r²SCAN predicts that Ga2InAs3 (space group P3m1, #156) has a computed band-gap energy of 0.27 eV.